Formula & Symmetry & Case & Functional & Remark & Result \\
\hline
Mg3Zn4S5Se2 & R3m & +2.4% shear strain between [0001] and [11-20] & HSE06 & - & mean distance to the nearest neighbour 2.399 Å; shortest distance from Mg to its first shell of neighbours 2.427 Å; longest distance from Mg to its first shell of neighbours 2.570 Å \\
InGa3P3Sb & P3m1 & - & HSE06 & - & electron effective mass 0.17 electron masses \\
AgHS & #39 & - & LDA & doubtful: it relaxed to a cell whose proportions differ from the given one's by over 8% & volume 16.7 Å³ per atom \\
CaSnS2 & P4/mmm & - & PBEsol & - & volume 23.1 Å³ per atom \\